According to DSH, the neutral point defect Au_Cs in Cs2AuCuSe2 in C2/m (36 atoms/cell) has a calculated widest gap in the density of states around EF of 3.714 eV and a calculated occupied-unoccupied gap of 3.714 eV.
According to HSEsol, the point defect Al_Pt in Sr2CaPt6PdB2 in C2/m (substituted fraction x = 1/18) has a density of electronic states g(E) within roughly 0.4 eV on either side of the Fermi level of 0.253 states/eV per atom.
At the DFT (PBEsol) level, ScPd6Ge2 in P-62m shows a formation energy from the elements of -0.60 eV atom⁻¹.
According to DFT (PBEsol), WPd4Au in Pmmm (remark: without LO-TO splitting) has a maximum zone-center phonon frequency (no LO-TO splitting) of 234 1/cm.